c-Si, substitutional Au, charge +1, spin 1, about Cs symmetry, nucleus: Si with 4 Si at 2.35 to 2.36 Å, 5.91 Å from the atom with the most spin, mean of 3 alike / PBEsol on HSE06 geometries (remark: the ground state is unsure) / net unpaired spin inside the atomic Voronoi polyhedron: 0.031 electrons